Calculated properties

At the WC level, a (100) slab of ordered Zr<sub>0.5</sub>Ti<sub>0.5</sub>Ge<sub>0.5</sub>Si<sub>1.5</sub> (C2, monoclinic) (4.3 Å thick layer) (remark: doubtful: it includes the strain energy of another functional's geometry) shows a surface energy γ of 1.62 J m-2. According to PET-MAD-S 1.6 (machine-learned potential), a neutral Cd-on-Pb antisite (site 4 of 4) in Pb4CdSe2Te3 (Cm) (30-atom cell, from the pure elements) has an E<sub>f</sub> of 0.27 eV. At the r2SCAN level, a (110) slab of InZnAgTi (P4mm, tetragonal) (6.3 Å thick layer) shows a surface energy γ of 1.23 J m-2. According to HSE06, As<sub>Ga</sub><sup>0</sup> (site 2 of 4) in ordered GaP<sub>0.125</sub>As<sub>0.875</sub> (Fmm2, orthorhombic) (32-site supercell, all Δμ = 0 relative to the elemental phases) (remark: doubtful: it includes the strain energy of another functional's geometry) has an E<sub>f</sub> of 2.64 eV. At the HSE06 level, a (10-10) slab of In<sub>3</sub>Pt<sub>2</sub>Ca<sub>3</sub> (P-62m, hexagonal) (6.4 Å thick layer) shows a work function φ of 2.96 eV. According to PBEsol, Co<sub>2</sub>Hf<sub>3</sub>Sc<sub>2</sub> (P-1, triclinic) has a N(E) within ~0.4 eV of E<sub>F</sub> of 1.108 states/eV per atom. At the HSE06 level, RbRuF6 (R-3m) shows an average volume per atom of 17.4 Å3/atom. At the r2SCAN level, SnInLaCa (F-43m, cubic) shows a N(E) within ~0.4 eV of E<sub>F</sub> of 0.603 states/eV per atom.